First-principles data

r2SCAN+rVV10 predicts that one N2 molecule in ordinary-density a-SiO2 constructed with a bond-switching algorithm (at one cell's lowest site, centred 3.24 Å from the nearest atom of the undisturbed glass, closest contact N to O 3.15 Å, at rest) (remark: the glass is a bond-switching model) has a harmonic wavenumber of the guest with the glass held still (highest mode) of 2490 cm-1, a harmonic wavenumber of the guest with the glass held still (2nd highest mode) of 90 cm-1, a harmonic wavenumber of the guest with the glass held still (3rd highest mode) of 80 cm-1, a harmonic wavenumber of the guest with the glass held still (4th highest mode) of 60 cm-1, a harmonic wavenumber of the guest with the glass held still (5th highest mode) of 40 cm-1 and a harmonic wavenumber of the guest with the glass held still (6th highest mode) of 40 cm-1.